DFT results

Sc5GaTe4 (110) (space group #87), 12.9 Å thick layer by mBEEF => work function Φ 3.5 eV
MnCo2Al (space group Fm-3m), (110) surface, 6.0 Å film by PBEsol+SOC => work function Φ 4.8 eV